Formula & System & Method & Remark & Result \\
\hline
the aqueous oxidation of the In-P bond of In(OH)2(H2O)-PH2 (a cluster model of InP) by H2O2 & 6 further explicit waters, etchant at 1 mol/L, multistep oxidation & ωB97M-V/SMD//B3LYP-D4 & this method missed its lab check; probably too high, as this functional overestimates saddles with a long O-O bond; includes the metal's uptake of water; the metal may hold too few waters & second-TS electronic energy referenced to the separated reactants, P-O forms, In-P breaks and O-O breaks 34.1 kJ mol⁻¹ \\
the aqueous oxidation of the Si-C bond of SiF3-CH2SiH3 (a cluster model of SiC or SiCO) by peracetic acid & 3 further explicit waters, etchant at 1 mol/L, multistep oxidation & ωB97M-V/SMD//B3LYP-D4 & this method missed its lab check; probably too high, as this functional overestimates saddles with a long O-O bond & second-TS electronic energy referenced to the separated reactants, C-O forms, Si-C breaks and O-O breaks 62.3 kJ mol⁻¹ \\
the aqueous oxidation of the Ge-Si bond of Ge(SiH3)2(OH)-SiH3 (a cluster model of SiGe) by H2O2 with F⁻ & 3 further explicit waters, etchant at 1 mol/L, its parts already together, multistep oxidation & ωB97M-V/SMD//B3LYP-D4 & this method missed its lab check; no saddle was found, so a constrained structure stands in for it & electronic energy of the second transition state (Ge–Si bond breaking) with respect to the isolated reactants -24.5 kJ mol⁻¹; electronic energy of the third TS with respect to the isolated reactants, Si-O bond forming coupled with H transfer -22.7 kJ mol⁻¹ \\
Si–Br bond-breaking reaction in water between NH$_3$ and the Si(SiH$_3$)$_3$–Br cluster model of halogen-etched Si & 3 further explicit waters, etchant at 1 mol/L, associative path & ωB97M-V/SMD//B3LYP-D4 & this method missed its lab check; no saddle was found, so a constrained structure stands in for it & electronic energy of the second transition state (Si–Br bond breaking) with respect to the isolated reactants -47.1 kJ mol⁻¹ \\